DFT results

Calculations on polar Pca2₁ HfO2 containing Y on 6.25% of cation sites together with compensating O-site vacancies on 1.56% of O sites (clamped to the polar phase's (001) plane at +1% biaxial strain, in its own lowest orientation, one quasi-random Hf30Y2O63 cell) with r2SCAN+rVV10 yield a mean atomic charge of Y from Bader analysis of 2.24 e, a mean atomic charge of Hf from Bader analysis of 2.73 e and a mean atomic charge of O from Bader analysis of -1.37 e.
With r2SCAN+rVV10, we obtain for monoclinic (P21/c) ZrO2 with Y on 12.5% of the cation sites and compensating vacancies on 3.12% of the O sites (clamped to the polar phase's (001) plane at -2% biaxial strain, in its own lowest orientation, one quasi-random Zr28Y4O62 cell) a mean atomic charge of Y from Bader analysis of 2.24 e, a mean atomic charge of Zr from Bader analysis of 2.67 e and a mean atomic charge of O from Bader analysis of -1.35 e.